Q: What does PBEsol ΔSCF on r2SCAN+rVV10 geometries give for a surface Ta atom (bonded to 4 N, and to N of the adsorbate; 0.5 Å below the adsorbate-free surface's top heavy atom) beside intact adsorbed W(NtBu)2(NMe2)2 on clean, distorted cubic TaN(100) surface (adsorbate coverage of 0.65 per nm²) (remark: its lab check passed, but had no case like this; the thin slab distorts; the surface is metastable, as it has a lower form; the slab is probably too thin, so it may be 0.4 eV off; its calibration, in a metal, may not carry over; at best metastable, as a reacted form is lower; a bond of the surface opens)?
A: The Ta 4f7/2 binding energy (referenced to the Fermi level, calibrated to one measured line) is 23.29 eV.

Task: estimate the PBEsol ΔSCF on r2SCAN+rVV10 geometries result for a surface Ta atom (bonded to 10 Ta, and to Si of the adsorbate; 0.1 Å above the adsorbate-free surface's top heavy atom) beside reacted SiH3(NiPr2) (split into C6H14NSi (on Ta) and 3 × H (on Ta)) on adsorbate-free Ta(110) (adsorbate coverage of 0.81 per nm²) (remark: its lab check passed, but had no case like this; other products may be lower).
Answer: Ta 4f7/2 binding energy (referenced to the Fermi level, calibrated to one measured line) 22.05 eV and Ta 4f7/2 chemical shift referenced to the substrate's own Ta 4f7/2 line 0.48 eV